Calculated properties

H interstitial near the Si(001) interface with HfSiO<sub>4</sub>, 0.2 Å into the amorphous HfSiO4 from interface 1, the upper (001) face of Si against HfSiO4, bonded to 1 Hf + 1 Si at charge +1, bonded to 1 Si at charge -1 by r²SCAN (remark: one site in one model; includes a wider rearrangement of the stack; its rebonding leaves an atom further out short of a bond; not converged with the cell's size; the same calculation in HSE06 missed its lab check) => effective electron correlation energy, U_eff, of the defect in charge state 0 -1.45 eV
substitutional gallium (Ga_Hf) near the interface in an amorphous HfO<sub>2</sub>-on-In<sub>3</sub>GaZn<sub>2</sub>O<sub>8</sub> stack, both layers amorphous, site in the amorphous HfO<sub>2</sub> film, 5.8 Å off interface 1, CN = 6 (O) by HSE06 (remark: one site in one model; involves a charge at which the stack's own anions bond to each other; this method missed its lab check) => effective electron correlation energy, U_eff, of the defect in charge state 0 -1.07 eV
interstitial O in amorphous In-Zn oxide (In:Zn = 2:1), at a site where it rests at charge 0 as a peroxide ion, with O bonded to In at 2.16 Å, In at 2.36 Å, In at 2.43 Å, In at 2.57 Å, and O bonded to In at 2.20 Å, In at 2.31 Å by HSE06 (remark: a learned potential made the glass; not checked against measurements, and a related check on crystals missed; a single hole may be bound too weakly; one site in one model; includes a lasting rearrangement of the glass; a lower form of another sort isn't counted) => effective correlation energy U -0.93 eV
Ga at the As site near the cation-terminated In<sub>0.5</sub>Ga<sub>0.5</sub>As(001) interface with Al<sub>2</sub>O<sub>3</sub> on top, IF 1, upper cation-terminated (001) In<sub>0.5</sub>Ga<sub>0.5</sub>As face against Al<sub>2</sub>O<sub>3</sub>, depth 2.6 Å in In<sub>0.5</sub>Ga<sub>0.5</sub>As, NN: 2 Ga, 2 In by HISS (remark: one site in one model; includes a wider rearrangement of the stack; not converged with the cell's size; the same calculation in HSE06 missed its lab check) => effective electron correlation energy, U_eff, of the defect in charge state -1 -0.38 eV